Computed values

Task: estimate the DFT (r2SCAN) result for RuZn5 (space group I4).
Answer: enthalpy of formation -0.1 eV per atom

Q: What does r²SCAN+DMFT at 600 K with no U on the anions and a fixed double counting give for Fe₄Ba₃Li₂As₆ (space group Immm, no. 71) (remark: as a metal, which may be false)?
A: The visible light transmittance of a 10 nm metal film (DMFT) is 49 %, the PM-phase bandgap E_g in the DMFT calculation of optical spectra is 0.0 eV, the DMFT optical conductivity integrated up to 0.5 eV, normalized to the band-structure value is 79 %, the α_DMFT(λ = 5000 nm) is 18.6 per μm, the reflectivity at 5000 nm (DMFT) is 76 % and the solar-weighted absorptance of a smooth, flat surface from dynamical mean-field theory is 58 %.

Q: What does hybrid DFT (HSE06) give for LiHfZrIr2CuSn2 (space group R3m)?
A: The computed direct gap E_g^dir is 1.03 eV.

Task: estimate the r²SCAN+rVV10 result for CoPrCsS₃ (space group Cmcm, no. 63).
Answer: incompressibility 30 GPa

Task: estimate the r²SCAN with independent particles and G0W0's gap result for GeSi₂O₆ (space group C2, no. 5) (gap: G0W0, wavelength: 589, thickness: 500).
Answer: polarization-dependent absorption edge shift 0.53 eV, linear absorption coefficient at a wavelength of 589 nm 0.00 per μm, theoretical maximum solar cell efficiency for a film 500 nm thick 0.0 %, high-frequency dielectric constant ε_∞ in the independent-particle approximation 2.32 and Abbe number 100.9

Task: estimate the Boltzmann equation in r²SCAN+rVV10, with Ir's mass set to 58.9 result for IrAsS (space group Pca2₁, no. 29) (temperature: 300, mass of: Ir, mass: 58.9).
Answer: orientation-averaged phonon thermal conductivity at 300 K from the Boltzmann transport equation using r²SCAN and a modified mass for one element 43.15 W/mK, r2SCAN Boltzmann-transport lattice thermal conductivity κ_l along the best-conducting direction at 300 K after mass substitution on one element 47.03 W/mK, lattice thermal conductivity along the least conductive direction at 300 K (BTE, r2SCAN, one element's atomic mass modified) 40.18 W/mK, κ_lat anisotropy ratio (max/min) at 300 K from the r2SCAN phonon BTE with mass substitution on a single element 1.17, isotopically pure average lattice thermal conductivity at 300 K (r2SCAN, BTE, one element's mass changed) 43.70 W/mK and mean phonon Γ/ω at 300 K (r2SCAN BTE, atomic mass of one species altered) 0.16 %

Q: What does r²SCAN+rVV10 give for PbSnS2 (space group Pmc21)?
A: The enthalpy of formation is -0.6 eV per atom.

Task: estimate the r²SCAN+U result for NbMnLaSrO₆(010) (space group Pc, no. 7).
Answer: surface energy σ 1.1 J/m2

Q: What does DFT (r2SCAN) give for PtThSi₃ (space group I4mm, no. 107)?
A: The volume per atom is 18 Å3/atom.

Task: estimate the Meep, on r²SCAN+rVV10 with the gap of HSE06 result for Li4In7AlGe4Sb4 (space group R3m) (gap: HSE06, wavelength: 365, period: 100, width: 30, height: 100).
Answer: wire-grid extinction ratio (ER) at λ = 365 nm 36.1 dB and WGP transmittance at 365 nm 70 %

Task: estimate the DFT (r2SCAN) result for Mo₂W₃Mg₅Sr₁₀O₃₀(112) (space group I4/m, no. 87).
Answer: surface energy σ 1.3 J/m2

Task: estimate the DFT (r2SCAN) result for AlB2-type MgB2 (space group P6/mmm).
Answer: current spin polarization P (majority minus minority) 0.00 %, ω_p,min over all directions 6.74 eV, maximum plasma frequency over all directions 7.29 eV, resistivity–mean free path product 9.3 10⁻¹⁶ Ω m², resistivity × electron MFP, best axis 8.6 10⁻¹⁶ Ω m² and resistivity × electron MFP, worst axis 11.2 10⁻¹⁶ Ω m²

Q: What does r²SCAN+U give for VF2 (space group Pnma)?
A: The shear elastic modulus is 20 GPa and the Young's modulus of elasticity is 54 GPa.

Task: estimate the DFT (r2SCAN) result for ScTb₃BaLi₂Te₆ (space group R3m, no. 160).
Answer: incompressibility 49 GPa

Q: What does DFT (r2SCAN) give for CoFe₂As₂P₄ (space group P1̄, no. 2)?
A: The volume per atom is 13 Å3/atom.

Task: estimate the hybrid DFT (HSE06) result for Cd₃Te₂S (space group Cmc2₁, no. 36).
Answer: computed band-gap energy 1.7 eV

Task: estimate the Boltzmann equation in r²SCAN+rVV10 result for Al2GeSe (space group I-42d) (temperature: 300, grain: 20).
Answer: mean κ_lat at T = 300 K obtained by solving the phonon Boltzmann equation with r2SCAN force constants 24.46 W/mK, minimum principal component of κ_ph(300 K) from the BTE at the r²SCAN level 23.37 W/mK, κ_L,max/κ_L,min at 300 K (r2SCAN, BTE) 1.07, ⟨Γ/ω⟩ (phonon BTE, r2SCAN, 300 K) 0.73 %, fractional contribution of intermode tunnelling to κ_ph at T = 300 K from the phonon Boltzmann equation in r2SCAN 1.09 % and average κ_lat (r2SCAN+vdW, 300 K, grain size 20 nm) 4.46 W/mK

Q: What does ensemble Monte Carlo (on r²SCAN's valleys corrected by HSE06, with an input set by hand) give for lanthanum silver oxysulfide (space group P4/nmm, no. 129) (bands: hse06, direction: fastest, kelvin: 300, field: 100, length: 50, alpha: 0.76) (remark: with an input chosen by hand)?
A: The electron drift velocity under an applied field of 100 kV/cm is 1.26 10⁷ cm/s, the mean electron energy ⟨E⟩ (F = 100 kV/cm) is 0.083 eV, the electron ⟨v⟩ over the first 50 nm travelled at F = 100 kV/cm is 1.18 10⁷ cm/s and the electron mobility parallel to the electric field (Monte Carlo) is 170 cm2/V·s.

Task: estimate the Boltzmann equation in r²SCAN+rVV10 result for Te9S (space group P3121) (temperature: 300).
Answer: mean κ_lat at T = 300 K obtained by solving the phonon Boltzmann equation with r2SCAN force constants 1.06 W/mK, ⟨Γ/ω⟩ (phonon BTE, r2SCAN, 300 K) 2.18 % and fractional contribution of intermode tunnelling to κ_ph at T = 300 K from the phonon Boltzmann equation in r2SCAN 16.68 %

Q: What does DFT (r2SCAN) give for Al₂In₂ZnHg₃Cs₄Te₁₂ (space group C2/c, no. 15)?
A: The volume per atom is 40 Å3/atom.

Q: What does the bands' velocities (r²SCAN, with PBEsol's spin-orbit correction) give for Bi₄As₃Se (space group Pm, no. 6)?
A: The plasma frequency (r2SCAN, with any SOC correction) is 3.59 eV.

Task: estimate the r²SCAN+rVV10 result for CdHgSb₂ (space group P2₁2₁2₁, no. 19).
Answer: mass density 7.96 g/cm^3, E_hull (compound itself excluded from the hull) 19 meV atom⁻¹ and cohesive energy 1.94 eV per atom

Q: What does DFT (r2SCAN) give for chalcopyrite silver aluminum selenide?
A: The incompressibility is 59 GPa.

Task: estimate the r²SCAN+rVV10 result for BiLiSe₂ (space group I4₁/amd, no. 141).
Answer: incompressibility 49 GPa

Q: What does r²SCAN+rVV10 give for Tl₆Se₃I (space group P2₁/m, no. 11)?
A: The enthalpy of formation is -0.4 eV per atom.

Q: What does r²SCAN+rVV10 give for the (001) surface of KYTe4 (space group P4/nbm)?
A: The IP is 1.6 eV.

Q: What does DFT (r2SCAN) give for Cu₂SrSi (space group R3̄m, no. 166)?
A: The shear elastic modulus is 37 GPa and the Young's modulus of elasticity is 95 GPa.

Q: What does DFT (r2SCAN) give for Zr3WC4 (space group R-3m)?
A: The shear elastic modulus is 189 GPa and the Young's modulus of elasticity is 458 GPa.

Q: What does DFT-PBEsol give for BeCr₃SiB₄(114) (space group Imm2, no. 44) (no spin)?
A: The surface energy σ is 2.6 J/m2.

Q: What does DFT (r2SCAN) give for baddeleyite-type titanium dioxide(101)?
A: The surface energy σ is 1.1 J/m2.
Experimentally, TiO2 (rutile, P42/mnm) has a mean surface energy of 2.2 J/m² (calorimetry).

Task: estimate the G0W0@r²SCAN result for ZrSe₂S (space group P2₁/m, no. 11).
Answer: G0W0 Fermi surface complexity factor for electrons 4.7, smallest principal electron effective mass (G₀W₀) 0.11 m_0, electron effective mass m* from one-shot GW along the axis of largest mass 2.86 m_0, assured electron complexity factor (G0W0) 4.7 and assured electron density-of-states effective mass (G0W0) 0.87 m_0

Q: What does r²SCAN+rVV10 with the gap of G0W0@r²SCAN, with independent particles give for antimony trioxide (space group Pccn, no. 56) (gap: G0W0, wavelength: 193, period: 100, width: 30, height: 150)?
A: The real part of the film's complex refractive index at 193 nm is 2.63 and the extinction coefficient k of the film at 193 nm is 1.04.